First-principles data

We ran harmonic transition-state theory on RPBE//rev-vdW-DF2 on the elementary step CH3C(CH2)CH2* + * → CH3C(CH)CH2* + H* on Al3Ta(110) with Al termination and found that its log10 of the forward rate coefficient in s⁻¹ at 200 °C is -0.6, its log10 of the forward rate coefficient in s⁻¹ at 300 °C is 1.8 and its log10 of the forward rate coefficient in s⁻¹ at 400 °C is 3.5.

We ran LAK on r2SCAN geometries on an O atom (bonded to 4 In; 3.79 Å from the defect) at an O vacancy holding one H (charge -1; as H on metal; the missing O was bonded to 3 In and 1 Zn; nearest metals In at 2.0 Å, In at 2.1 Å, Zn at 2.3 Å, In at 2.5 Å and Zn at 3.3 Å) in non-crystalline In–Ga–Zn oxide with [In]:[Ga]:[Zn] = 2:1:1 (remark: such values missed their lab check; a learned potential made the glass; it may ionize in a larger cell; metals trap two of the electrons, and in HSE06 such forms are almost never as stable as charge +1; includes a lasting rearrangement of the glass; the sign means little, as η is near 1) and found that its C_Q (e²qQ/h) of ¹⁷O is 2.27 MHz.

When gaseous ZnCl(StBu) (name: (tert-butanethiolato)chlorozinc) is calculated with ωB97M-V//ωB97X-D3(BJ), the proportion of S 3p character in the vertically ionised molecular orbital is 90 % and the hole-orbital RMS radius (vertical ionisation) is 1.6 Å.

We ran DFT (r2SCAN) on a-Ga-Zn-O (Ga:Zn = 1:2) containing an O_i defect (at a site where it rests at charge 0 as a peroxide ion, with O bonded to Zn at 1.97 Å, Ga at 2.21 Å, Zn at 2.24 Å, and O bonded to Zn at 1.93 Å, Zn at 2.00 Å) (remark: a learned potential made the glass; not checked against measurements, and a related check on crystals missed; a single hole may be bound too weakly; one site in one model) and found that its (0/-) level's depth below the conduction band minimum is 0.82 eV and its (0/-) level relative to the valence band maximum is 0.74 eV.